DFT results

At the r²SCAN level, CsRbLa2O4 (space group P-6m2) (-1% uniaxial strain along [1-100]) shows a volume of 20.3 Å³ per atom.